Simulation summary

| Formula | System | Functional | Remark | Energy of the segregated solute minus that of the solute on a substitutional site in bulk Rh [eV] |
|---|---|---|---|---|
| Co solute atom in the Σ9 (221)/[1-10] symmetric tilt GB of face-centred cubic Rh | substituting for Rh 2.4 Å from the boundary plane, one solute atom per 0.87 nm² | r2SCAN | this method missed its lab check | 0.03 |